First-principles data

Sc8CN3S3 (R-3m) | DFT (r2SCAN) | V/N: 15.1 Å³/atom
C14H8S4 (P-1) | r²SCAN+rVV10 | formation energy per atom: 0.10 eV/atom
CdAuLa (P-62m) | DFT (r2SCAN) | hyperbolic window width: 0.00 eV | average interband contribution to Im(ε) in the 800–2500 nm range: 33
U2LiKS5 (I4/mcm) | DFT (r2SCAN) | occupied S 3p band centre relative to the VBM: -2.73 eV
Ca2YCu4Ge4 (Immm) | DFT (r2SCAN) | shear modulus G: 58.7 GPa | E: 144 GPa | Poisson ratio: 0.23 | density: 6.06 g/cm^3 | bulk modulus: 87.9 GPa | universal anisotropy index A^U: 0.05
ScNiLiF6 (P4_2nm) | r²SCAN+U | valence band edge splitting ΔEv between spin channels: 0.20 eV | opposite-spin CBM relative to the overall CBM: 0.80 eV
C13H10N4O (P-1) | r²SCAN+rVV10 | hull distance: 247 meV/atom | cohesive energy (E_coh): 5.22 eV/atom | density: 1.53 g/cm^3
CrBiS3 (P2_1/m) | r²SCAN+rVV10 | me*: 1.00 mₑ